Computed values

4-atom niobium nucleus on clean WC(0001) (W-terminated), lowest-energy 3D or upright configuration / r²SCAN+rVV10 / r_min(Nb-Nb) within the cluster: 2.39 Å / d_min(W_surf): 2.74 Å / net Bader charge of the cluster: 0.82 e / net spin magnetisation of the cluster by Hirshfeld partitioning: 0.0 μB / adhesion energy from a single-point free-cluster reference at the supported geometry (positive if bound): 13.68 eV
a 6-atom Nb cluster on bare α-Al2O3(0001), lowest heaped or upright form / r²SCAN+rVV10 / r_min(Nb-Nb) within the cluster: 2.38 Å / d_min(O_surf): 2.17 Å / net spin magnetisation of the cluster by Hirshfeld partitioning: 1.8 μB / adhesion energy from a single-point free-cluster reference at the supported geometry (positive if bound): 7.71 eV